First-principles data

CuLi8 (I4/mmm, No. 139) was studied in PET-OMat-S (machine-learned potential), where its ΔEf equals 0.00 eV/atom.
Within DFT (PBEsol), full-Heusler TiFe2Ge (Fm-3m, No. 225) is found to have a compression modulus of 236 GPa.
Cs2CrClBr5 (I4mm, No. 107) (AFM, alternating (110) planes) was studied in r2SCAN meta-GGA, where its calculated band gap equals 0.00 eV.
Within DFT (PBEsol), SrCaMg2Cu4 (P4/mmm, No. 123) (-2% [100] uniaxial strain) is found to have a density of states N(E) averaged over approximately EF ± 0.4 eV of 0.432 states/eV per atom, an E(ε) − E(0) of 0.404 meV/atom and a uniaxial tensile stress (negative in compression) of -0.282 GPa.
Within PET-MAD-S 1.6 (machine-learned potential), Ta2Ir5RuGe4 (I4/mmm) is found to have an atomic volume of 14.7 Å3/atom.
V2O5 (Pbam) (+1.5% shear strain between [010] and [001]) was studied in DFT (PBEsol) (remark: doubtful: it relaxed to a cell whose proportions differ from the given one's by over 8%), where its hole effective mass (harmonic mean over directions) equals 2.704 m₀, its E(ε) − E(0) equals 0.290 meV/atom and its shear stress σs equals 0.443 GPa.
KLi2LaBr6 (R3, No. 146) was studied in DFT (PBEsol) (remark: doubtful), where its hole effective mass (harmonic mean over directions) equals 2.103 m₀.
Within PET-OMat-S (machine-learned potential), MnAu8Cu2 (C2/m) is found to have an atomic volume of 16.6 Å3/atom.
ScPt2Ga7 (I4/mmm, No. 139) (+2.4% biaxial strain parallel to (110), zero out-of-plane strain) was studied in r2SCAN meta-GGA, where its nearest-neighbor distance averaged over all atoms equals 2.643 Å, its shortest Pt–X distance (X in the first shell) equals 2.537 Å and its maximum first-shell Pt–neighbour separation r_max equals 2.651 Å.
W3S2Se2Te2 (P3m1) (P3m1 order with 0% unlike pairs) was studied in r2SCAN+D3(BJ), where its unit-cell edge length a equals 3.322 Å, its lattice constant c equals 20.46 Å, its crystal density equals 8.738 g/cm^3 and its nearest-neighbor distance averaged over all atoms equals 2.556 Å.
Within PET-OMat-S (machine-learned potential), HgPbZn8Se6Te4 (C2, No. 5) is found to have an atomic volume of 28.1 Å3/atom.
Within PET-OMat-S (machine-learned potential), Fe5BiSe4 (Immm, No. 71) (remark: not the ground state) is found to have a ΔEf of 0.20 eV/atom.